First-principles data

ordered W₀.₉₃₇₅Mo₀.₀₆₂₅Rh₃ (Fmm2, #42) | r²SCAN | heat of formation -0.3 eV atom⁻¹
full-Heusler Ru₂VSi | r2SCAN, harmonic | lowest optical phonon frequency ω_opt(Γ) in r2SCAN (< 0 if imaginary) 256 cm⁻¹ | ω_max(Γ) (r2SCAN, no LO-TO splitting) 310 cm⁻¹ | min. cell-doubling phonon freq. (r2SCAN, imaginary as negative) 147 cm⁻¹ | max. imag. phonon freq. (r2SCAN, listed as negative, 0 if none) 0 cm⁻¹ | maximum phonon frequency (r2SCAN) 405 cm⁻¹ | ⟨ω_ph⟩ (r2SCAN) 232 cm⁻¹